DFT results

Task: estimate the PBEsol result for the (110) surface of NbCu2 (I4/mmm) (9.6 Å film).
Answer: density of states within about 0.2 eV of the Fermi level 0.735 states/eV per atom